Within PBEsol on HSE06 geometries, Al_Si–Ge_Si in 4H-carborundum (P63mc) (4H polytype, charge 0, spin 1/2, on the hexagonal site of Si and the hexagonal site of Si, about C1 symmetry, nucleus: C with 3 Si at 1.85 to 1.87 Å and 1 Al at 2.01 Å, with the most spin) (remark: probably depends on the cell's size) is found to have a ¹³C isotropic hyperfine parameter a_iso of 6.49 MHz, a dipolar ¹³C hyperfine coupling constant T (A∥ = a_iso + 2T) of 10.4 MHz and a net unpaired spin inside the atomic Voronoi polyhedron of 0.103 electrons. Within PBEsol on HSE06 geometries, Cr on C's site in C (Fd-3m) (charge 0, spin 1, about Td symmetry, nucleus: C with 4 C at 1.52 to 1.55 Å, 3.92 Å from the atom with the most spin, mean of 12 alike) is found to have a ¹³C isotropic hyperfine parameter a_iso of -0.02 MHz, a dipolar ¹³C hyperfine coupling constant T (A∥ = a_iso + 2T) of 0.29 MHz and a net unpaired spin inside the atomic Voronoi polyhedron of 0.000 electrons.